DFT results

| Formula | Symmetry | Case | Method | V/N [A^3/atom] |
|---|---|---|---|---|
| Ba2BiTaO6 | R-3 | at 6 GPa | HSE06 | 15 |